We ran r2SCAN on the (11-20) face of Cu3IrMg2 (R-3m) and found that its surface energy σ is 1.6 J m-2.